Simulation summary

Q: What does PBE give for RhPb₂ (101) (space group #140) (11.2 Å film)?
A: The average nearest-neighbor distance is 2.824 Å, the film thickness (nucleus to nucleus) is 9.563 Å and the minimum nearest-neighbour distance is 2.709 Å.

Q: What does PBEsol give for wurtzite ZnTe (101̄0) (11.1 Å film)?
A: The average nearest-neighbor distance is 2.576 Å, the film thickness (nucleus to nucleus) is 9.100 Å and the minimum nearest-neighbour distance is 2.512 Å.

Q: What does PBEsol give for LiRuIn₂ (110) (space group #225) (4.5 Å film)?
A: The average nearest-neighbor distance is 2.711 Å, the film thickness (nucleus to nucleus) is 2.616 Å and the minimum nearest-neighbour distance is 2.650 Å.

Q: What does PBE give for W₂MoTaN₄ (112̄0) (space group #156) (5.8 Å film)?
A: The average nearest-neighbor distance is 2.072 Å, the film thickness (nucleus to nucleus) is 4.260 Å and the minimum nearest-neighbour distance is 2.051 Å.

Task: estimate the PBEsol result for IrCoSi₂ (100) (space group #4) (4.6 Å film).
Answer: average nearest-neighbor distance 2.329 Å, film thickness (nucleus to nucleus) 2.950 Å and minimum nearest-neighbour distance 2.285 Å

Q: What does PBEsol give for W₂Mo (010) (space group #69) (4.5 Å film)?
A: The average nearest-neighbor distance is 2.572 Å, the film thickness (nucleus to nucleus) is 2.044 Å and the minimum nearest-neighbour distance is 2.559 Å.

Q: What does PBE give for SrCa₅ (100) (space group #12) (6.5 Å film)?
A: The average nearest-neighbor distance is 3.786 Å, the film thickness (nucleus to nucleus) is 3.584 Å and the minimum nearest-neighbour distance is 3.751 Å.

Q: What does PBE give for the (11-20) surface of TiMoN2 (space group P63/mmc) (7.2 Å film)?
A: The average nearest-neighbor distance is 2.033 Å, the film thickness (nucleus to nucleus) is 5.660 Å and the minimum nearest-neighbour distance is 1.933 Å.

Task: estimate the PBE+D3(BJ) result for a sheet of TiSnS₂Se₂ (space group #6) (1 layer).
Answer: average nearest-neighbor distance 2.507 Å, thickness excluding van der Waals radii 3.034 Å, a 3.537 Å and b 6.446 Å

Q: What does PBE give for Ni (111) (space group #225) (8.1 Å film)?
A: The average nearest-neighbor distance is 2.466 Å, the film thickness (nucleus to nucleus) is 6.031 Å and the minimum nearest-neighbour distance is 2.466 Å.

Task: estimate the PBE result for TiVC₂ (112̄0) (space group #166) (6.0 Å film).
Answer: average nearest-neighbor distance 1.980 Å, film thickness (nucleus to nucleus) 4.506 Å and minimum nearest-neighbour distance 1.903 Å

Q: What does PBE give for the (001) surface of C54 TiSi2 (space group Fddd) (6.4 Å film)?
A: The average nearest-neighbor distance is 2.540 Å, the film thickness (nucleus to nucleus) is 4.318 Å and the minimum nearest-neighbour distance is 2.518 Å.

Q: What does PBE give for a (0001) film of Ga2O3 (about 9 Å thick, with Lu for the outermost Ga)?
A: The average nearest-neighbor distance is 1.940 Å.

Q: What does PBE give for Na₃AsS₄ (001) (space group #114) (7.2 Å film)?
A: The average nearest-neighbor distance is 2.441 Å, the film thickness (nucleus to nucleus) is 6.596 Å and the minimum nearest-neighbour distance is 2.186 Å.

Task: estimate the PBE result for PdNiSi₂ (100) (space group #4) (9.1 Å film).
Answer: average nearest-neighbor distance 2.372 Å, film thickness (nucleus to nucleus) 8.116 Å and minimum nearest-neighbour distance 2.337 Å

Task: estimate the PBE result for Fe₂RhCo (001) (space group #63) (8.3 Å film).
Answer: average nearest-neighbor distance 2.455 Å, film thickness (nucleus to nucleus) 6.293 Å and minimum nearest-neighbour distance 2.365 Å

Q: What does rev-vdW-DF2 give for a sheet of α-GeSe (4 layers)?
A: The average nearest-neighbor distance is 2.569 Å, the thickness excluding van der Waals radii is 19.14 Å and the average spacing between neighboring layers is 5.514 Å.

Q: What does PBE give for the (100) surface of La2NiS4 (space group I4/mmm) (9.4 Å film)?
A: The average nearest-neighbor distance is 2.537 Å, the film thickness (nucleus to nucleus) is 7.645 Å and the minimum nearest-neighbour distance is 2.156 Å.

Task: estimate the PBEsol result for RuIr (112̄0) (space group #166) (4.0 Å film).
Answer: average nearest-neighbor distance 2.510 Å, film thickness (nucleus to nucleus) 2.474 Å and minimum nearest-neighbour distance 2.432 Å

Task: estimate the PBE+D3(BJ) result for a sheet of MoSeTe (space group #164) (2 layers).
Answer: average nearest-neighbor distance 2.599 Å, thickness excluding van der Waals radii 10.27 Å and average spacing between neighboring layers 6.849 Å

Q: What does rev-vdW-DF2 give for a sheet of BP (space group #194) (3 layers)?
A: The average nearest-neighbor distance is 1.853 Å, the thickness excluding van der Waals radii is 7.155 Å and the average spacing between neighboring layers is 3.577 Å.

Q: What does PBEsol give for CaZnF₄ (010) (space group #65) (7.1 Å film)?
A: The average nearest-neighbor distance is 2.055 Å, the film thickness (nucleus to nucleus) is 6.342 Å and the minimum nearest-neighbour distance is 1.970 Å.

Q: What does PBEsol give for ordered Zr₀.₅Ti₀.₅O₂ (100) (space group #12) (10.1 Å film)?
A: The average nearest-neighbor distance is 1.961 Å, the film thickness (nucleus to nucleus) is 8.996 Å and the minimum nearest-neighbour distance is 1.899 Å.

Task: estimate the PBE+D3(BJ) result for a sheet of ordered Hf₀.₅Zr₀.₅S₁.₅Se₀.₅ (space group #8) (1 layer).
Answer: average nearest-neighbor distance 2.567 Å, thickness excluding van der Waals radii 3.083 Å, a 3.661 Å and b 6.328 Å